Sc2Se, (100) surface slab, roughly 7 Å in thickness, outermost Sc sites occupied by Ag
functional: hybrid DFT (HSE06)
remark: doubtful: this k-mesh is coarse for a metal
WF: 3.9 eV

(110) MoAl4 surface [I4/m], slab thickness = 9.3 Å
functional: r2SCAN+SOC
WF: 4.1 eV